Computed values

r²SCAN molecular dynamics gives a recoiling F atom in AlF3 (α-AlF3 structure, bonded to 2 Al, 176-atom cell at 0 K, kicked about 3° off the line of one of its bonds, towards that neighbour, 3° from pointing at a bonded neighbour, 124° from the c axis, on a line that passes 0.1 Å from the Al atom 1.8 Å ahead) (remark: not checked against measurements; the pseudopotentials are a few % off in the closest collision; from the kinematics of one head-on collision with a free atom) a minimum H ion energy to give the threshold recoil (for any lasting damage) of 281 eV, a minimum He ion energy to give the threshold recoil (for any lasting damage) of 93.6 eV, a minimum B ion energy to give the threshold recoil (for any lasting damage) of 58.2 eV, a minimum F ion energy to give the threshold recoil (for any lasting damage) of 53.8 eV, a minimum Ar ion energy to give the threshold recoil (for any lasting damage) of 61.6 eV and a minimum As ion energy to give the threshold recoil (for any lasting damage) of 83.4 eV.
DD-r²SCAN gives the Mg_Al defect in 2H-aluminium nitride (net magnetization 1 μB (q = 0), 0 μB (q = -1)) (remark: such barriers missed their lab check, and real ones can be far lower) a Marcus capture barrier (hole capture at charge -1) of 0.03 eV.
r²SCAN+rVV10 on rev-vdW-DF2 geometries gives an ordered monolayer of the phosphonic acid C11H26NO3P (R-PO(OH)2 → RPO3H* + H*, R = 11-aminoundecyl, H* on a surface anion) on clean monoclinic WO₃(001) (surface density 1.84 molecules per nm², 1 in each cell) (remark: this kind of calculation missed its lab check; such changes were mostly too negative; protons moved, so the layer isn't quite the equation's product) a change in work function on coating (the step in the vacuum level, with no band bending) of -1.13 eV.
hybrid DFT (HSE06) predicts that Sb on Si's site in Si2N2O (Cmc21) (net spin 1 μB at charge -2 and 0 μB at charge -3, in a metastable form at charge -3) (remark: one charge is never the lowest (negative U); the same atoms are lower as another defect; such energies were too low in their lab check) has a vertical photoionization energy (electron release from charge -3) of 2.31 eV and a vertical emission energy if radiative (hole capture at charge -3) of 4.28 eV.
rev-vdW-DF2 gives one gold atom adsorbed on a 1T-phase HfSe₂ monolayer (remark: the same calculation in r2SCAN+rVV10 missed its lab check on barriers) a hopping diffusion barrier in the easiest direction of 0.155 eV.
hybrid DFT (HSE06) predicts that the (C_Si–Ge_Si) defect complex in α-quartz silicon(IV) oxide (ground-state structure at each charge state q) (remark: the supercell may bias an open shell's anisotropy; not checked against measurements) has a slope of the formation energy with tensile biaxial strain in the (001) plane (charge +1, Fermi level at the valence band top) of 66 meV/%, a slope of the formation energy with tensile strain under uniaxial stress along [100] (charge +1, Fermi level at the valence band top, minimum over orientations) of 8 meV/% and a slope of the formation energy with tensile strain under uniaxial stress along [100] (charge +1, Fermi level at the valence band top, maximum over orientations) of 77 meV/%.
r²SCAN+rVV10//rev-vdW-DF2 gives the reaction Zn(C2H5)2F* + WOF3* → WO(C2H5)F3* + Zn(C2H5)F* on W(110) (remark: the same calculation in rev-vdW-DF2 missed its lab check; an adsorbate has partly split; the path's real top is probably higher; only an estimate, as no saddle converged) an activation barrier from the separately adsorbed reactants of 0.96 eV.
PBEsol on r²SCAN geometries predicts that vacancy-mediated migration of Os in NbSi₂ (niobium disilicide) (P6₂22, no. 180) (substitutional on the Nb site, paired with V_Nb) (remark: not checked against measurements) has a solute-vacancy binding energy (positive if they attract) of 0.42 eV.